{"compound": "Al2RhV3O12", "space_group": "C2/m, No. 12", "system": "Si at the vanadium position (Si_V)", "method": "the study of a defect (r2SCAN, against HSE06's band edges, with one trapped carrier's self-interaction removed)", "photon energy at the acceptor emission maximum [eV]": 1.61, "classical barrier for nonradiative carrier capture [eV]": 0.64}